Calculated properties

With r²SCAN+rVV10//rev-vdW-DF2, we obtain for CH2CCCCH2* dissociation into CH2CC* + CH2C* on ScSi(010) with a mixed Sc/Si termination (c < a < b) (remark: the same calculation in rev-vdW-DF2 missed its lab check) an intrinsic activation energy of the surface step, from the adsorbed reactant of 1.39 eV and a transition-state energy referenced to the vapor-phase reactant of -2.25 eV.
Calculations on the reaction Hf-O + NH3 → Hf-NH2 + H-O of one molecule with one Hf-O bond in glassy HfO2 (at one 3.55 Å bond picked for a low transition state, with the attacked Hf bonded to 6 O, and the leaving O to 3 Hf at angles of 85°, 95° and 126° to the bond) with r²SCAN+rVV10 (remark: this method missed its lab check on reaction energies; a learned potential made the glass; other bonds change too; the search is unsure in glasses with a metal; the attacked bond doesn't fully break; counted from a lower form of the glass) yield an energy of the product minus that of the free molecule plus the empty glass of 0.27 eV.
With ωB97M-V without VV10//ωB97X-D3(BJ), we obtain for gaseous In(hfac) (name: (hexafluoroacetylacetonato)indium) (remark: not checked against measurements) a rotationally averaged electronic polarisability in the static limit of 17.2 Å3.
With r²SCAN, we obtain for an O atom (bonded to 4 In at 2.18 to 2.31 Å) (the lower in coupling of 2 such) in amorphous In-Ga oxide (In:Ga = 3:1) (defect-free, quenched sample 2) (remark: such values missed their lab check; a learned potential made the glass) a NQCC C_Q for ¹⁷O of -2.63 MHz and a quadrupolar asymmetry parameter ηQ of 0.59.
With rev-vdW-DF2, we obtain for CCCCC* dissociation into CCC* and C2* on the Al/Rh-terminated RhAl(110) surface a carbon–carbon distance in the transition structure (bond being broken) of 2.25 angstrom, an absolute value of the transition-state imaginary frequency, frozen slab of 278 cm^-1, a Bader charge on the adsorbate in the transition state (net) of -2.89 e and a ZPVE correction to the forward barrier height of -0.06 eV.
Calculations on the homogeneous gas reaction in which TiBr4 and AlH3 swap ligands to yield TiHBr3 and AlH2Br with collision-limit rate theory on CCSD(T)//ωB97X-D3(BJ) (remark: not checked against measurements; no saddle was found, and the real rate may be far lower) yield a log10 of the upper-bound bimolecular rate constant in cm³/(molecule·s) at 100 °C (high-pressure limit) of -10.1, a log10 of the upper-bound bimolecular rate constant in cm³/(molecule·s) at 200 °C (high-pressure limit) of -9.7, a log10 of the upper-bound bimolecular rate constant in cm³/(molecule·s) at 300 °C (high-pressure limit) of -9.5 and a log10 of the upper-bound bimolecular rate constant in cm³/(molecule·s) at 400 °C (high-pressure limit) of -9.4.
With PBE0-D3(BJ)//ωB97X-D3(BJ), we obtain for the gas-phase dissociative ionization e⁻ + HfCl3(OtBu) → HfCl2(OtBu)⁺ + Cl + 2 e⁻ (remark: not checked against measurements) a 0 K thermochemical limit for the reaction of 12.16 eV.
Calculations on a C atom (bonded to H, 2 C and Mg; one of 2 alike) of intact adsorbed MgCp2 on adsorbate-free Ru(0001) (coverage 0.99 per nm²) with RPBE ΔSCF on r²SCAN+rVV10 geometries (remark: its lab check passed, but had no case like this; partly dissociated, with a bond stretched by over 18%) yield a binding energy of the C 1s photoemission line (zero at the Fermi level, calibrated using one measured line) of 284.38 eV.
With ωB97X-D3(BJ), we obtain for gaseous Bi(SiH3)2⁻ (singlet, anion of: bis(silyl)bismuth) a net Hirshfeld charge on the Bi atom of -0.42 e and a Hirshfeld charge on each silyl ligand of -0.29 e.
Calculations on the gas-phase dissociative electron attachment e⁻ + Ti(C5Me5)(OMe) → Ti(C5Me5) + OCH3⁻ with r²SCAN-D4//ωB97X-D3(BJ) (remark: not checked against measurements; a ground state's spin is unsure) yield a 0 K thermochemical limit for the reaction of 3.49 eV.
With ωB97M(2)//ωB97M-V, we obtain for the gas-phase reaction SeH(OMe) → SeH2 + HCHO (remark: not checked against measurements) a ΔH^‡(298 K), single step of 266.5 kJ mol⁻¹.
Calculations on the reaction Ga(acac)2* + F* + Hacac(g) → Ga(acac)3* + HF(g) at a top Ga atom (originally bonded to 5 F) on GaF3 in the amorphous phase (1.39 nm² cell) with HSE06-D3(BJ)//r²SCAN+rVV10 (remark: not checked against measurements; a state may be metastable; crowded by its periodic images; one site of one small amorphous model) yield a reaction energy ΔE for taking up the ligand of 0.15 eV.
With transition-state theory on HSE06-D3(BJ)//r²SCAN+rVV10, we obtain for trichloro(cyclopentadienyl)hafnium adsorbed on amorphous SiO2 with a methylated surface, used as a model of SiOCH, having 2.8 Si-CH3 and 1.4 OH per square nanometer (1.45 nm² cell, gas at 10 Pa) (remark: not checked against measurements; one patch of a glass that a learned potential made; the slab may have a lower form) a lg θeq for molecular adsorption at 250 °C, with no reactions considered of -6.9.
Calculations on an O atom (bonded to 4 Zn; 2.72 Å from the defect) at interstitial H (charge -1; as H on metal; nearest metals Zn at 1.7 Å, Zn at 1.7 Å, Zn at 2.5 Å, Zn at 2.7 Å and Zn at 2.8 Å) in amorphous oxide of In and Zn in the atomic ratio 1:3 with LAK on r²SCAN geometries (remark: such values missed their lab check; a learned potential made the glass; usually not the lowest form at this charge) yield a NQCC C_Q for ¹⁷O of 1.37 MHz.
Calculations on a free-standing ZrO2 slab (parent phase: cubic Fm-3m, orientation: (110), cation layers: 8) (bare) with r²SCAN+rVV10 (remark: not checked against measurements; the film left that phase as it relaxed, and what it became depends on the search) yield an average metal–oxygen bond distance for surface O bonded to 3 cations of 2.15 angstrom and a mean QTAIM charge of surface O with 3 nearest-neighbour cations of -1.32 e.
Calculations on the reaction H2O(g) → OH* + H* (dissociative adsorption) at the two atoms of one dimer (bare Ge and bare Ge) on otherwise H-terminated Si(001)-(2×1) (2.36 nm² cell) with ωB97M-V//r²SCAN+rVV10 (remark: r2SCAN+rVV10 missed its lab check on barriers) yield an activation energy from the adsorbed state of 0.88 eV, a saddle-point energy relative to the separated reactants of 0.20 eV and a reverse barrier of 1.77 eV.